Formula & Symmetry & Case & lab value & Method & Remark & Result \\
\hline
ScHfTe3 & Imm2 & - & - & r2SCAN meta-GGA & - & net magnetization 0.00 μB/atom \\
HgCu$_{2}$Rb$_{4}$O$_{4}$ & Pbam, no. 55 & - & - & r2SCAN+U & - & mass per unit volume 4.75 g/cm³; energy relative to competing phases 39 meV atom⁻¹ \\
TiRa$_{2}$Si$_{2}$O$_{8}$ & P4bm, no. 100 & - & - & r2SCAN meta-GGA & - & net magnetization 0.00 μB/atom \\
half-Heusler SnCoTa & F-43m, no. 216 & temperature: 300, bands: hse06, carriers: holes, doping: 19 & - & strained cells' levels (r2SCAN, without spin-orbit coupling) & - & deformation potential constant for holes 1.4 eV \\
WBi$_{4}$Ag$_{2}$O$_{10}$ & Pc, no. 7 & - & - & optB86b-vdW & - & net magnetization 0.00 μB/atom \\
HgNa$_{2}$SiS$_{4}$ & I-4, no. 82 & - & - & r2SCAN+rVV10 & - & net magnetization 0.00 μB/atom \\
CuBSe2 & Pna21 & (010) surface & - & r2SCAN meta-GGA & - & valence band maximum below the vacuum level 5.20 eV \\
Li2CuTaSe4 & P-42m & - & - & HSE06 hybrid DFT & - & V/N 28.3 Å^3/atom \\
BeCN2 & Amm2 & - & - & HSE06 hybrid DFT & - & p-type Fermi surface complexity factor calculated with the HSE06 hybrid functional 7.4; minimum effective mass of holes over all directions at the HSE06 level 0.40 m_0; min[E$_{VB1}$(k) − E$_{VB2}$(k)] for the top two valence bands near the VBM (HSE06) 0.76 eV; assured p-type complexity factor at the HSE06 level 3.6; assured hole density-of-states effective mass (HSE06) 2.11 m_0 \\
PbRaF$_{6}$ & R-3, no. 148 & temperature: 300 & - & Boltzmann equation in the hybrid HSE06 & - & HSE06 lattice thermal conductivity κ$_{lat}$ at 300 K, averaged over x, y and z 0.98 W/mK; lattice thermal conductivity along the least conductive direction at 300 K (BTE, HSE06) 0.93 W/mK; ratio of κ$_{L}$ along the most conductive direction to that along the least conductive at 300 K (Boltzmann transport, HSE06) 1.17; average phonon linewidth as a percentage of frequency at 300 K from a BTE calculation at the HSE06 level 7.66 %; coherence fraction κ$_{C}$/κ$_{L}$ at 300 K (HSE06, BTE) 26.56 % \\
InRe$_{3}$Y$_{2}$ & P6$_{3}$/mmc, no. 194 & - & - & r2SCAN meta-GGA & - & mass per unit volume 11.99 g/cm³; cohesive energy (E$_{coh}$) 5.74 eV per atom; density of states at the Fermi energy 0.586 per eV per atom \\
zinc silicate phase IV & - & - & Zn2SiO4 (willemite, R-3): band gap 5.4 eV & HSE06 hybrid DFT & - & calculated bandgap 4.61 eV \\
Zr$_{3}$Li$_{2}$N$_{4}$ & P6$_{3}$/mmc, no. 194 & - & - & r2SCAN meta-GGA & - & net magnetization 0.00 μB/atom \\
V$_{3}$N & P6$_{3}$22, no. 182 & - & - & r2SCAN meta-GGA & the magnetic order is undecided & largest local moment 0.08 Bohr magnetons; magnetic polarization J 0.09 T; magnitude of the spin polarisation of the Fermi-level density of states 8 %; energy by which FM order is favored over the best competing order 1 meV per magnetic atom \\
LiCuBe7 & I41md & spin-orbit: if heavy & - & r2SCAN meta-GGA & - & electrical resistivity of a square nanowire 8 nm wide at 300 K (r2SCAN, with any SOC correction) 21.2 μΩ·cm \\
Li$_{2}$GeSe$_{3}$ & Amm2, no. 38 & - & - & r2SCAN meta-GGA & - & bulk modulus 33 GPa \\